DFT results

We ran HSE06 on r2SCAN geometries on a Zn atom (bonded to 4 O; 2.56 Å from the defect) at interstitial H (charge +1; as a hydroxyl; nearest metals Zn at 2.3 Å, Zn at 2.6 Å, Zn at 2.6 Å, Zn at 2.7 Å and Ga at 2.8 Å) in a-InGaZnO4 (remark: such values missed their lab check; a learned potential made the glass) and found that its quadrupole coupling C_Q of ⁶⁷Zn is 27.1 MHz.